| formula | space group | case | method | remark | result |
|---|---|---|---|---|---|
| layered hexagonal (held flat) GaN with Be on 16.7% of the cation sites and Ge on 16.7% of the cation sites | - | stress-free, one quasi-random Ga32Be8Ge8N48 cell | r2SCAN+rVV10 | not checked against measurements | energy relative to the wurtzite phase 469.6 meV per formula unit |
| a-Ga-Zn-O (cation ratio Ga:Zn = 1:2) | - | Ga atom (bonded to 4 O; 3.73 Å from the defect) at an O vacancy holding one H (charge +1; as H on metal; the missing O was bonded to 1 Ga and 3 Zn; nearest metals Zn at 1.8 Å, Zn at 1.9 Å, Zn at 2.8 Å, Ga at 3.0 Å and Zn at 3.2 Å) | LAK on r2SCAN geometries | such values missed their lab check; a learned potential made the glass; includes a lasting rearrangement of the glass | C_Q(⁷¹Ga) -11.8 MHz |
| wurtzite GaN | - | Li–Al complex (LiGa–AlGa), charge 0, spin 1, about C1 symmetry, nucleus: Li with 4 N at 1.92 to 2.32 Å, part of the defect, 2.27 Å from the atom with the most spin | r2SCAN on HSE06 geometries | - | isotropic hyperfine constant a(⁷Li) -8.86 MHz; ⁷Li dipolar hyperfine coupling T (A∥ = a_iso + 2T) -1.13 MHz; e²qQ/h for ⁷Li 0.40 MHz; site spin magnetisation (Voronoi-cell integration) 0.044 electrons |
| 3C-SiC(001)-2×1, otherwise covered with H | - | reaction CH3* + H* → CH4(g) (recombinative desorption) at the two atoms of one dimer (Si-CH3 and Si-H), A = 1.52 nm² per surface cell | rev-vdW-DF2//r2SCAN+rVV10 | not checked against measurements; other bonds change too | net reaction energy to the desorbed, separated products 2.52 eV; pre-desorption reaction energy (to adsorbed products) 2.35 eV; desorption energy E_des (gaseous product) 0.16 eV |
| elementary step H2* + I* → HI* + H* on Ti5Si3(0001) with mixed Si/Ti termination | - | - | harmonic transition-state theory on optB88-vdW//rev-vdW-DF2 | the same calculation in rev-vdW-DF2 missed its lab check on barriers; the program warned about an electronic state; the barrier may be too low, as DFT didn't follow the whole path | log10 of the forward rate constant in s⁻¹ at 200 °C, per site at unit coverages -15.7; log10 of the forward rate constant in s⁻¹ at 300 °C, per site at unit coverages -10.9; log10 of the forward rate constant in s⁻¹ at 400 °C, per site at unit coverages -7.5; log10(k_rev/s⁻¹) at 300 °C, per site at unit coverages -0.8 |
| reaction SiCl4* → SiCl3* + Cl* on Si-terminated PtSi(011) (axes b < a < c) precovered with 3.8 CH2CHCH2 per nm² | - | in-plane cell area 1.58 nm² | harmonic transition-state theory on optB88-vdW//rev-vdW-DF2 | the same calculation in rev-vdW-DF2 missed its lab check on clean surfaces' barriers; the barrier may be too high, as the path starts above the reactants' lowest state; the barrier may be too low, as DFT didn't follow the whole path; may be too fast, as any rise to the separated fragments isn't counted | lg(k_fwd/s⁻¹) at 200 °C 0.7; lg(k_fwd/s⁻¹) at 300 °C 2.9; lg(k_fwd/s⁻¹) at 400 °C 4.5; log10 of the unblocked reaction probability per gas-surface encounter at 300 °C (no blocking by the layer) -7.4 |
| Co | Fm-3m | aluminum impurity atom on the (111) facet, substitutional Al in the topmost Co layer midway between close-packed steps (type B, triangular microfacet), Al–Al spacing 7.3 Å in the step direction, unreconstructed vicinal (332) with 11.3 Å terraces | PBEsol | - | magnetic moment on the Al atom 0.1 μ_B |
| the aqueous cleavage of the Si-C bond of Si(OH)2F-CH3 (a cluster model of a low-k organosilicate) by HF with H3O⁺ | - | 3 further explicit waters, etchant at 1 mol/L, its parts already together, an alternative to the lowest path found, associative path | ωB97M-V/C-PCM//B3LYP-D4 | this method missed its lab check | effective activation Gibbs energy at 25 °C (maximum rise above the lowest preceding minimum, reactants included) 159.2 kJ mol⁻¹ |
| C-type Dy2O3 | - | Ba-on-Dy substitution (BaDy), lattice site of multiplicity 8 and Wyckoff letter a, bonded to 6 O, bond lengths averaging 2.28 Å | HSE06 | the host's gap may be too narrow; not checked against measurements; 4f levels left out | transition level (+/-) above Ev 0.86 eV; transition level (+/-) below Ec 4.60 eV |
| ZnMgO2 | Pmc2_1 | Rh-on-Mg substitution (RhMg), ordered alloy | r2SCAN | the spin is unsure | no. of unpaired electrons for defect charge +3 0.0; no. of unpaired electrons for defect charge +2 1; no. of unpaired electrons for defect charge 0 3; Rh site-projected magnetic moment inside the PAW augmentation sphere, defect charge +2 0.62 μ_B; Rh site-projected magnetic moment inside the PAW augmentation sphere, defect charge 0 2.26 μ_B |
| pristine (010) facet of Pnma NiSi (smallest lattice constant b) | - | I atom (bonded to Si, and to Si of the surface) of intact adsorbed SiI4, adsorption density 0.89 nm⁻² | r2SCAN ΔSCF on r2SCAN+rVV10 geometries | not checked against measurements; the thin slab distorts; the surface is metastable, as it has a lower form; partly dissociated, with a bond stretched by over 18%; at best metastable, as a reacted form is lower | I 3d5/2 binding energy shift relative to I bonded to Si in gas-phase SiI4 (work function of the adsorbate-free surface added) -1.96 eV; I 3d5/2 BE shift, initial-state part (adsorbate-free surface WF added, reference: I bonded to Si in gas-phase SiI4) 0.70 eV; electronic relaxation part of the work-function-corrected iodine 3d5/2 XPS shift vs. I attached to Si in SiI4 vapour (Φ of the adsorbate-free surface added) -2.66 eV |
| gaseous PMe2(NEtMe) | - | name: (ethylmethylamino)dimethylphosphine | binary-encounter-Bethe (BEB) theory on Hartree-Fock orbitals with an ωB97M-V threshold | not checked against measurements | total ionization cross section at an incident electron energy of 70 eV 19.8 Å²; total ionization cross section at an incident electron energy of 100 eV 19.2 Å²; total ionization cross section at an incident electron energy of 200 eV 15.0 Å²; total ionization cross section at an incident electron energy of 500 eV 8.73 Å²; total ionization cross section at an incident electron energy of 1000 eV 5.27 Å² |
| Ir | Fm-3m | step running along the [1-12] direction on the (110) facet, vicinal model: unreconstructed (5 3 -1), single-height steps, terrace width = 4.4 Å | LDA on rescaled PBEsol geometries | rough, as it depends on the slab's thickness; such dipoles came out smaller than the few measured ones | dipole moment per step-edge period μ_step (positive for a work function decrease) -0.039 D |
| bare wurtzite ZnO(10-10) | - | ordered monolayer of the alcohol C8H18O (R-OH → RO* + H*, R = octyl, H* on a surface anion) | rev-vdW-DF2 | not checked against measurements; a small difference, which magnifies errors; at one density or more, protons moved, so the layer isn't quite the equation's product | ΔE_rxn per additional molecule for a coverage change from 2.98 to 3.98 nm⁻² (exothermic if negative) -2.0 eV; ΔE_rxn per additional molecule for a coverage change from 3.98 to 4.47 nm⁻² (exothermic if negative) -1.8 eV |
| α-Al2O3 | R-3c | Y–Ge complex (YAl–GeAl), charge 0, spin 1/2, about C3 symmetry, nucleus: Ge with 6 O at 1.98 to 2.12 Å, part of the defect and with the most spin | HSE06 | this charge is never the stable one | e²qQ/h of ⁷³Ge -9.67 MHz; quadrupole asymmetry parameter 0.00; site spin magnetisation (Voronoi-cell integration) 0.392 electrons; atomic s spin population ρs (PAW sphere) 0.433 electrons; atomic p spin population ρp (PAW sphere) -0.003 electrons; d contribution to the site's PAW-sphere spin magnetisation -0.001 electrons |
| reaction CH2C(O)CHCHCHC* + O* → CH2C(O)CCHCHC* + OH* on the Pt(111) surface | - | - | rev-vdW-DF2 | - | C-H separation at the saddle point for the dissociating bond 1.25 angstrom; H-O bond length in the transition state (forming bond) 1.35 angstrom; TS imaginary mode frequency with a frozen slab (absolute value) 801 cm-1; net QTAIM charge on the adsorbate in the transition state -0.80 e; ΔZPE‡ (forward) -0.14 eV |
| Ti-substituted Pca2₁ HfO2, 6.25% of cation sites | - | (111) film biaxially strained by -2%, one Hf30Ti2O64 SQS, P reversal in 32 f.u., lowest path found, path unconstrained | HSE06 on r2SCAN+rVV10 geometries | not checked against measurements | ΔEsw (switching barrier) 29.1 meV per formula unit |
| a 3-atom Ni cluster on bare TaC(100) | - | lowest form found, unreacted with the surface | r2SCAN+rVV10 | this method missed its lab check | energy gain per atom on clustering of isolated adatoms (positive if clustering is favourable) 0.68 eV; reaction energy for cluster(N) → cluster(N−1) + isolated adatom, all adsorbed 0.94 eV; energy per atom relative to the bulk metal 0.77 eV; Eb/n relative to isolated gas-phase atoms (positive = bound) 4.08 eV |
| amorphous SiO2 of ordinary density, built by bond switching | - | one NO molecule, at one cell's bottleneck, in a ring of 7 Si and 7 O atoms, centred 2.37 Å from the nearest atom of the undisturbed glass, closest contact N to O 2.50 Å | PBE0-D3(BJ) on r2SCAN+rVV10 geometries | not checked against measurements; the glass is a bond-switching model; the search can miss sites where the gas takes an electron or reacts; one of the path's saddles is unconfirmed, so the barrier may be too low | permeation activation energy EP (maximum along the most favorable pathway through the glass, measured from the free gas) 0.42 eV; percolation barrier for diffusion through the glass, measured from the deepest site 0.69 eV |
| HfZrO4 | Pc | Ta on Hf's site, polar orthorhombic phase, Hf and Zr in alternate (001) planes, charge -2, spin 1/2, about C1 symmetry, nucleus: O with 1 Ta at 2.06 Å, 1 Hf at 2.13 Å and 1 Zr at 2.15 Å, 2.06 Å from the atom with the most spin | r2SCAN on HSE06 geometries | this charge is never the stable one; in a test radical the isotropic part was over 25% off the all-electron value | isotropic hyperfine parameter a for ¹⁷O -3.86 MHz; uniaxial hyperfine constant b of the oxygen-17 nucleus (A∥ = a + 2b) -3.43 MHz |
| gaseous SiF(OMe)2 | - | name: fluorodimethoxosilicon | binary-encounter-Bethe (BEB) theory on Hartree-Fock orbitals with an ωB97M-V threshold | this method missed its lab check | σ_max (total electron-impact ionization) 11.5 Å² |
| monoclinic HfO2 | P21/c | Ca on Hf's site next to Ta on Hf's site, charge -2, spin 1/2, about C1 symmetry, nucleus: O with 1 Hf at 1.98 Å, 1 Ta at 1.99 Å and 1 Ca at 2.33 Å, 1.99 Å from the atom with the most spin | DD-PBE0 on HSE06 geometries | - | isotropic hyperfine parameter a for ¹⁷O 5.32 MHz; uniaxial hyperfine constant b of the oxygen-17 nucleus (A∥ = a + 2b) -3.66 MHz; site spin magnetisation (Voronoi-cell integration) 0.042 electrons |
| heavily Zn-doped Si3Ge (P-4m2) with 6.25% substitution on the Ge sublattice (7.5×10²⁰ cm⁻³) | - | ordered alloy, periodically repeated neutral dopants, lattice constants fixed at the undoped r2SCAN values, no SOC | r2SCAN | not checked against measurements; the band is ill-defined at some k-points; the Fermi level is uncertain | valence band maximum relative to the Fermi level 0.414 eV; energy difference between the conduction band edge and the Fermi level (Ec − EF) 0.816 eV |
| 2H-WSe2 (P63/mmc) with S on 6.25% of the Se sites (2.0×10²¹ cm⁻³) | - | bulk layered crystal, periodic array of neutral dopants, at the undoped r2SCAN+rVV10 lattice, no spin-orbit coupling | r2SCAN on r2SCAN+rVV10 geometries | not checked against measurements | energy shift of the top of the valence band on doping, with the cores of the host atoms lined up 0.016 eV; spectral weight retained by the valence band edge 100 %; VBM weight on S 2.4 %; ΔE_CBM (doped minus undoped, host cores aligned) 0.016 eV; conduction-band-edge spectral weight after doping 97 %; S character of the CBM 1.4 % |
| single Ti adatom on Ag(111) with both in-plane lattice constants reduced by 3% | - | - | r2SCAN+rVV10 | not checked against measurements | minimum activation energy for surface diffusion by hopping 0.008 eV |
| AlNi3 | Pm-3m | randomly distributed Ni vacancies, starting from ferromagnetic order, with defects on 8% of nickel positions, or 5.8 out of 100 sites in the crystal | PBEsol | any ferromagnetism of this host is weak, and may not be real | density of states at the Fermi level 1.0 states/(eV atom) |
| a-In–Ga–Zn–O with cation ratio In:Ga:Zn = 2:3:1 | - | Ga atom (bonded to 5 O; to 4 O without the defect; 2.49 Å from the defect) at interstitial H (charge -1; as a hydroxyl; nearest metals In at 2.3 Å, Ga at 2.5 Å, Ga at 2.6 Å, Ga at 2.7 Å and Zn at 3.0 Å) | LAK on r2SCAN geometries | such values missed their lab check; a learned potential made the glass; metals trap two of the electrons, and in HSE06 such forms are almost never as stable as charge +1; includes a lasting rearrangement of the glass | C_Q(⁷¹Ga) -8.2 MHz |
| reaction 5/3 AlH3(N(CH3)3)(g) + WCl5(g) → W(s) + 5/3 AlCl3(g) + 5/3 N(CH3)3(g) + 5/2 H2(g) | - | - | optB88-vdW//rev-vdW-DF2 | this method missed its lab check, putting depositions too far uphill | electronic energy change of the reaction, ΔE -4.02 eV; thermodynamic driving force as ΔG of reaction at 200 °C, each gas at 1 bar -5.99 eV; thermodynamic driving force as ΔG of reaction at 300 °C, each gas at 1 bar -6.37 eV; thermodynamic driving force as ΔG of reaction at 400 °C, each gas at 1 bar -6.76 eV |
| amorphous CaMgSi2O6 with one added Mg atom | - | q = +1 e, Fermi level in mid-gap, arithmetic mean over the global-minimum sites of the cells | HSE06 on r2SCAN geometries | not checked against measurements; a learned potential made the glass; charge or spin leaves the guest in some cells; an electronic state is unsure | dissolution energy with respect to a free Mg atom -2.20 eV |
| gas-phase dissociation TeMe(NHtBu) → Te(NHtBu) + CH3 | - | - | PBE0-D3(BJ)//ωB97X-D3(BJ) | not checked against measurements | energy required to break the bond at T = 0 K 2.11 eV |
| a-In-Zn-O (cation ratio In:Zn = 1:5) | - | O atom (neighbours Zn at 1.96 Å (which has 4 O), Zn at 1.96 Å (4 O), Zn at 2.00 Å (4 O), Zn at 2.08 Å (5 O)), undefected host, quenched structure no. 5, broadening width 1 eV, energies corrected to reproduce the experimental peak in ZnO | LAK with a full core hole on r2SCAN geometries | such values missed their lab check; a learned potential made the glass | O K-edge onset energy (σ = 0.25 Mb) 532.11 eV; O K-edge XAS intensity-weighted average energy (IWAE, 528–548 eV) 538.42 eV; photon energy of the 1st of 2 absorption maxima at the oxygen K edge 535.2 eV; hν at the 2nd of 2 O K-edge absorption maxima 543.2 eV |
| aqueous reaction Sc(OH)2(H2O)-OSi(OH)3 + HCl (Sc–O cleavage, Sc silicate cluster model) | - | explicit solvation by 3 extra waters, 1 molar etchant in preassociated form, bond from metal to entering group formed first | PBE0-D3(BJ)/SMD//B3LYP-D4 | this method missed its lab check; includes the metal's uptake of water; the metal may hold too few waters; forms with a further bridge, which can be much lower, were left out | Gibbs energy change ΔG for forming the prereaction complex from the separated reactants at 25 °C -88.5 kJ mol⁻¹; Gibbs free energy of the first transition state (Sc-Cl bond formation) relative to the separated reactants at 25 °C -63.4 kJ mol⁻¹; G_rel of the 1st intermediate (intact bond, new metal-bound group other than H2O, T = 25 °C, referenced to separated reactants) -79.8 kJ mol⁻¹; Gibbs free energy of TS2 (2 H transfers) relative to the separated reactants at 25 °C -51.4 kJ mol⁻¹; free energy of intermediate 2, with the bond unbroken and a new non-aqua ligand on the metal centre, relative to the isolated reactants at 25 °C -58.0 kJ mol⁻¹; ΔG(TS3, Sc–O cleavage) vs. separated reactants at 25 °C -38.4 kJ mol⁻¹ |